Simulation summary

| Formula | Symmetry | Case | Theory | Seebeck coefficient S at T = 600 K and doping concentration 1e+18 cm⁻³ [μV/K] | Seebeck coefficient S at T = 600 K and doping concentration 1e+19 cm⁻³ [μV/K] | Seebeck coefficient S at T = 600 K and doping concentration 1e+20 cm⁻³ [μV/K] |
|---|---|---|---|---|---|---|
| anorthite (CAS2) | P-1 | electron carriers | r2SCAN+SOC | -487 | -292 | -119 |